Computed values

Task: estimate the PBEsol on HSE06 geometries result for the F$_{\mathrm{i}}$ defect in hexagonal gallium mononitride (charge 0, spin 1/2, about Cs symmetry, nucleus: Ga with 4 N at 1.96 to 1.97 Å, 2.63 Å from the atom with the most spin) (remark: this charge is never the stable one; the isotropic part lacks core polarization).
Answer: isotropic ⁶⁹Ga hyperfine coupling a -20.3 MHz and axial ⁶⁹Ga hyperfine coupling b (A∥ = a + 2b) 1.18 MHz